LaAg4ZnAl2 (R-3m, no. 166) was studied in DFT (r2SCAN), where its CIE 1976 lightness equals 81, its redness (a*) equals -3, its color parameter b* equals 6 and its CIELAB chroma C* equals 7.

Within DFT (r2SCAN), YPd3Au2 (Cmmm, no. 65) is found to have a CIE 1976 lightness of 75, a redness (a*) of 1, a color parameter b* of 0.00 and a CIELAB chroma C* of 1.